Calculated properties

[r2SCAN] KCu3O4 (No. 65): density = 4.18 g/cm³, cohesive energy = 3.89 eV/atom